Calculated properties

[DFT (r2SCAN)] Sc6PS2 [C2/m]: resistivity times mean free path along worst axis = 34.1 ×10⁻¹⁶ Ω m²
[r2SCAN+U] BaCaNiF6 [P-31c]: magnetisation = 0.15 T
[hybrid DFT (HSE06)] InSb2S4F [C2/m]: theoretical band gap = 1.89 eV
[DFT (r2SCAN)] Sr2Rh4InAs3 [P-4m2]: interband ε2 (3 eV) = 7.4, interband ε2 (5 eV) = 6.2
[r2SCAN+rVV10] C17H17N3O3 [P-1]: electrons per atom (filled shells, C 2p) = 2.7, band centre from the valence band top (filled shells, C 2p) = -5.26 eV, electrons per atom (filled shells, H 1s) = 0.7, band centre from the valence band top (filled shells, H 1s) = -5.81 eV, electrons per atom (filled shells, O 2p) = 4.5, band centre from the valence band top (filled shells, O 2p) = -4.30 eV
[r2SCAN+rVV10] C14H20CoCuN4O12 [P-1]: magnetisation = 0.050 T
[r2SCAN+U+rVV10] KIn2TiBr6 [P-1]: hole mass (at 7° from a) = 0.95 m_e, hole mass (at 20° from [1−1−1]) = 2.3 m_e, hole mass (at 19° from the normal to the ab plane) = 5.5 m_e
[r2SCAN+rVV10] C12H16O3 [P-1]: mean Bader basin volume (C) = 9.0 Å³, mean Bader basin volume (H) = 5.9 Å³, mean Bader basin volume (O) = 15.9 Å³